First-principles data

PBEsol+SOC run on VRh2Ga (space group I4/mmm) finished: N(E) within ~0.2 eV of EF = 0.900 states/eV per atom, maximum site-projected spin moment = 0.357 μ_B, magnitude of the largest atomic orbital magnetic moment = 0.011 μ_B
SCAN run on W2N3I3 (space group Pm) (remark: doubtful) finished: N(E) within ~0.2 eV of EF = 0.248 states/eV per atom
DFT-r2SCAN run on titanium nitride (TiN) (space group P63/mmc), at 1.5 GPa finished: N(E) within ~0.2 eV of EF = 0.406 states/eV per atom
LDA (VWN) run on Rh2Pt5 (space group C2/m), +2% uniaxial strain along [100], other dimensions held finished: N(E) within ~0.2 eV of EF = 1.918 states/eV per atom